- a free-standing (101) film of 8 cation layers cut from polar orthorhombic (Pca21) ZrO2, polar axis c, 1×2 cell, with 3 × (OH⁻ added on the positive face and H⁺ added on the negative face) per 74 Å² cell: one-shot HSE06 on r2SCAN+rVV10 orbitals and geometries (remark: not checked against measurements; includes the effect of the field from its faces' net charge) surface excess energy per unit area relative to the parent crystal and gaseous H2O at 0 K, averaged over both sides 1.075 J m-2, energy with respect to the bulk monoclinic (P21/c) phase and isolated H2O at 0 K 373.5 meV per cation, E_ads per charge pair put on the faces of the bare film by taking up H2O (negative if favourable) -2.174 eV
- substrate-free HfO2 film 6 cation layers thick, cut parallel to the (001) plane of the tetragonal P42/nmc crystal, 3 adsorbed H2O per face per 25 Å² surface unit cell, indices based on a 3.6 × 3.6 × 5.2 Å unit cell: r2SCAN+rVV10 (remark: not checked against measurements; the film left that phase as it relaxed, and what it became depends on the search) surface excess energy per unit area relative to the parent crystal and gaseous H2O at 0 K, averaged over both sides -0.776 J m-2, energy with respect to the bulk monoclinic (P21/c) phase and isolated H2O at 0 K -77.4 meV per cation
- freestanding Hf0.5Zr0.5O2 membrane with (001) faces and 6 cation layers, derived from the polar oIII polymorph (Pca2_1), polar axis along c, alternating Hf/Zr layers, 1 F⁻ added to the positive face and 1 F substituted for O on the negative face per 1×2 cell (53 Å²): PBEsol on r2SCAN+rVV10 geometries (remark: not checked against measurements; includes the effect of the field from its faces' net charge) slab excess energy over the bulk crystal and isolated HF and H2O at 0 K, divided by the combined area of both faces 1.394 J m-2, total energy referenced to the monoclinic (P21/c) bulk crystal and isolated HF and H2O at T = 0 K 439.3 meV per cation